First-principles data

At the harmonic transition-state theory on optB88-vdW//rev-vdW-DF2 level, scission of a ring bond in cyclo[C(CH₃)(NCH₃)N(CH₃)Si]*, yielding SiC(CH₃)(NCH₃)₂*, on Ir(111) (remark: the same calculation in rev-vdW-DF2 missed its lab check on barriers; only an estimate, as no saddle converged; further bonds break past the saddle) shows a log10 of the forward rate constant in s⁻¹ (200 °C) of -10.6, a log10 of the forward rate constant in s⁻¹ (300 °C) of -6.4 and a log10 of the forward rate constant in s⁻¹ (400 °C) of -3.5. According to harmonic transition-state theory on r²SCAN+rVV10//rev-vdW-DF2, the reaction chd* → cyclo[CH2CHCHCHCHCH]* + H* on Mo(321) (chd: 1,3-cyclohexadiene) (remark: the same calculation in rev-vdW-DF2 missed its lab check on barriers) has a log10 of the forward rate constant in s⁻¹ (200 °C) of 8.7, a log10 of the forward rate constant in s⁻¹ (300 °C) of 9.3, a log10 of the forward rate constant in s⁻¹ (400 °C) of 9.8, a log10 of the backward rate constant in s⁻¹ (300 °C, per site at unit coverages) of 3.3 and a log10 of the reaction probability per collision from the gas (300 °C) of 0.0.